Calculated properties

When YSc₄N₅ (Immm, No. 71) is calculated with PET-OMAD-S+D3(BJ) (machine-learned potential), the softest optical mode frequency at q = 0 (negative if unstable) is 167.8 cm-1. When lanthanum tantalate (P-4m2, No. 115) (on the lattice of LuTaO4) is calculated with MACE-MPA-0+D3(BJ) (machine-learned potential), the softest optical mode frequency at q = 0 (negative if unstable) is 103.4 cm-1. We ran PET-OMat-S (machine-learned potential) on ScAlP₂ (R3m, No. 160) and found that its softest optical mode frequency at q = 0 (negative if unstable) is 65.57 cm-1. We ran PET-OMat-S (machine-learned potential) on VNbC2 (P-6m2) (-3% biaxial strain in the (0001) plane) and found that its softest optical mode frequency at q = 0 (negative if unstable) is 187.3 cm-1. When Ga₆PN₅ (P31m, No. 157) (+1.5% biaxial strain in the (0001) plane, other dimensions held) is calculated with GGA-PBEsol, the softest optical mode frequency at q = 0 (negative if unstable) is 121.1 cm-1. We ran GGA-PBEsol on NaAlSi (P4/nmm, No. 129) (+0.75% biaxial strain in the (001) plane) and found that its softest optical mode frequency at q = 0 (negative if unstable) is 107.2 cm-1. When a nanosheet of molybdenum diselenide (+1% uniaxial strain along a shortest lattice vector) is calculated with GGA-PBEsol, the softest optical mode frequency at q = 0 (negative if unstable) is 167.2 cm-1. We ran MACE-MPA-0+D3(BJ) (machine-learned potential) on ordered LiTa₀.₅Nb₀.₅O₃ (P4/mmm, No. 123) and found that its softest optical mode frequency at q = 0 (negative if unstable) is -248.8 cm-1.